{"formula": "Co₂Ni₃Ru₂", "sg": "Cmmm", "xc": "DFT-PBEsol", "D(E) averaged from about 0.2 eV below to about 0.2 eV above EF [states/eV per atom]": 1.393, "spin polarization P close to the Fermi level [%]": -31.43, "maximum site-projected spin moment [Bohr magnetons]": 1.702}
{"formula": "GeSeTe", "sg": "Immm", "case": "at 4.5 GPa", "xc": "optB86b-vdW", "D(E) averaged from about 0.2 eV below to about 0.2 eV above EF [states/eV per atom]": 0.389}